- dissociation of adsorbed HCHO into adsorbed HCO and H on (CH3)3CN-precovered Mo(110) (2.9 (CH3)3CN per nm²), 1.75 nm² cell: r2SCAN+rVV10//rev-vdW-DF2 (remark: the same calculation in rev-vdW-DF2 missed its lab check on clean surfaces' barriers; any barrier to entering the layer is left out) E_TS relative to the gas-phase reactant -2.03 eV
- ferroelectric t-PbTiO3(001) (P4mm) between (001)-oriented gold plates with no voltage across them, 17 cation planes thick, ending in PbO, fcc Au strained to fit the film, abrupt single-domain model: PBEsol with a finer k-mesh on r2SCAN+rVV10 geometries (remark: the same calculation in HSE06 missed its lab check; the electrode is strained by up to 5.7%) φ_Bn at the interface where P points from the electrode into the film 1.36 eV, φ_Bn at the interface where P points from the film into the electrode 0.30 eV, hole injection barrier at the electrode from which the polarization points away 0.27 eV, p-type SBH (polarization into the interface) 1.33 eV
- InGaZnO4:Y (R3m, 11.1% substitution on the Ga site, [Y] = 1.4×10²¹ cm⁻³), crystal with Ga and Zn in separate layers, periodic array of neutral dopants, at the undoped r2SCAN lattice, no spin-orbit coupling: LAK on r2SCAN geometries (remark: not checked against measurements) electron–dopant coupling strength (RMS matrix element × cell volume, Δk = 0.73 Å⁻¹, 1.51 eV from the CB edge) 51 eV Å³
- MgZn3Se4 (P-43m), Sc on the Zn site, an ordered alloy: r2SCAN with HSE06 band edges + a polaron self-interaction correction (remark: such peaks were too low in GaN; this method missed its lab check on levels) emission peak energy for radiative hole capture in charge state 0 2.03 eV
- niobium(IV) carbide (Fm-3m), sodium impurity atoms dissolved, rich limits set by the pure elements or spontaneous vacancies, ignoring other compounds: DFT (r2SCAN) (remark: not checked against measurements; this route is in doubt) Nb-rich equilibrium activation enthalpy of interstitial diffusion, with its most stable site as the zero of energy 8.37 eV, C-rich equilibrium activation enthalpy of interstitial diffusion, with its most stable site as the zero of energy 8.43 eV
- non-crystalline Ga-Zn oxide of metal composition Ga:Zn = 1:1, Ga atom (bonded to 4 O; 3.94 Å from the defect) at an O vacancy holding one H (charge +1; as H on metal; the missing O was bonded to 1 Ga and 3 Zn; nearest metals Zn at 1.9 Å, Zn at 1.9 Å, Ga at 2.0 Å, Zn at 2.4 Å and Zn at 3.7 Å): DFT (r2SCAN) (remark: such values missed their lab check; a learned potential made the glass) ⁷¹Ga quadrupolar coupling constant C_Q -17.1 MHz, EFG asymmetry parameter η 0.89
- cuprite dicopper oxide, interstitial H, net spin 0 μB at charge +1 and 1 μB at charge 0, in a metastable form at charge 0: DFT (r2SCAN) (remark: one vibration describes it poorly; from an extrapolated curve; such barriers missed their lab check, and real ones can be far lower) classical activation energy for electron capture at charge +1, from the CC diagram 0.06 eV, Marcus-theory energy barrier to electron capture, initial charge +1 0.01 eV, hole capture barrier from Marcus theory (initial charge state 0) 0.00 eV
- amorphous In-Zn oxide (In:Zn = 2:1), O atom (neighbours Zn at 2.10 Å (which has 4 O), In at 2.11 Å (4 O), In at 2.11 Å (6 O), In at 2.32 Å (6 O); 2.59 Å from the defect) at interstitial H (charge -1; as H on metal; nearest metals Zn at 1.9 Å, In at 2.0 Å, Zn at 2.1 Å, Zn at 2.8 Å and In at 3.3 Å): r2SCAN ΔSCF (remark: not checked against measurements; a learned potential made the glass; usually not the lowest form at this charge; without the cell's charged background, about 0.2 eV higher per unit of positive charge) ΔBE(O 1s) relative to the O mean in the defect-free film -0.39 eV
- freestanding (100)-oriented film of TiO2 in the α-PbO2 structure (Pbcn, 6 cation layers thick), indexed on a 4.5 × 5.5 × 4.9 Å cell, with 1 HF taken up on each face per 27 Å² cell: PBEsol on r2SCAN+rVV10 geometries (remark: not checked against measurements; sensitive to the arrangement of H) absolute vacuum-level difference between the two surfaces 0.01 eV
- amorphous InGaZnO4 with a surface OH density of 6.9 nm⁻², reaction O-H* + Zr(NEtMe)4 → O-Zr(NEtMe)3* + HNEtMe (first ligand exchange), 1.16 nm² cell: HSE06-D3(BJ)//r2SCAN+rVV10 (remark: one patch of a glass that a learned potential made) calculated thin-slab band gap including surface states before the reaction 3.00 eV, slab HOMO energy vs. vacuum before reaction -6.68 eV, E_LUMO of the slab vs. vacuum (before the step) -3.68 eV
- α-AlF3(01-12), 5c site, ligand transfer F* + Al(CH3)3 → CH3* + AlF(CH3)2, which hands CH3 to a top Al atom (originally bonded to 5 F; already with 1 CH3 in place of as many F), 1.92 nm² cell: r2SCAN+rVV10 Bader charge of the reacting F atom at the transition state -0.92 e, Bader charge of the reacting C atom at the transition state -0.84 e
- bare Ru(0001), C atom (bonded to H and 2 C, and to Ru of the surface; one of 4 alike) of intact adsorbed RuCp2, coverage 0.99 per nm²: RPBE ΔSCF on r2SCAN+rVV10 geometries (remark: its lab check passed, but had no case like this; partly dissociated, with a bond stretched by over 18%) C 1s BE (vs. E_F, one-point calibration to experiment) 284.14 eV
- short-circuited CoSi2(001)/Hf0.5Zr0.5O2(001)/CoSi2(001) capacitor with a ferroelectric Pca2_1 film and Si-terminated electrodes, 10 cation planes thick, ordered alloy, fluorite-type CoSi2 strained to fit the film, abrupt single-domain model, polarization counted from cubic fluorite: r2SCAN+rVV10 (remark: this method missed its lab check; the electrode is strained by up to 5.1%; includes any change in the interface's bonding) ferroelectric modulation of the electron barrier height (polarisation away from minus towards the electrode) -0.01 eV, effective screening length λ_eff -0.001 angstrom
- non-crystalline In-Ga oxide of metal composition In:Ga = 1:2, O atom (bonded to 3 Ga at 1.86 to 2.00 Å), defect-free, quenched sample 5: LAK on r2SCAN geometries (remark: such values missed their lab check; a learned potential made the glass) ¹⁷O quadrupolar coupling constant C_Q 3.91 MHz
- F-for-O substitution in amorphous In-Zn oxide with 1 In to every 3 Zn, at an O site originally bonded to Zn at 1.92 Å, Zn at 2.15 Å, In at 2.17 Å, In at 2.43 Å: DFT (r2SCAN) (remark: a learned potential made the glass; not checked against measurements; one site in one model) Fermi level, counted upwards from the conduction band minimum, at which the ion takes two electrons and parts into a neutral O vacancy and a distant ion (charge +1) 1.00 eV
- fluorinated monoclinic ZrO2(001), with 7.5 bridging F per nm², surface Zr atom (bonded to 4 O and 2 F, and to Cl of the adsorbate; 0.9 Å below the adsorbate-free surface's top heavy atom) beside reacted SiMe3Cl (split into C3H9Si (on O) and Cl (on Zr)), coverage 0.93 per nm²: r2SCAN ΔSCF on r2SCAN+rVV10 geometries (remark: its lab check passed, but had no case like this; other products may be lower; less sure for a transition metal in a compound) Zr 3d5/2 binding energy shift relative to the substrate peak 0.45 eV, ΔBE_initial(Zr 3d5/2) vs. substrate peak 0.33 eV, Zr 3d5/2 final-state shift vs. the substrate line 0.12 eV